{"formula": "Ru (ruthenium)", "sg": "Fm-3m", "case": "Pt solute atom at an Ru lattice site, coherent TB on (111),", "xc": "r²SCAN", "remark": "this method missed its lab check; the reference site may not be converged", "change in fault energy per 1% of sites, estimated for a dilute random solid solution [mJ/m²]": 12.8}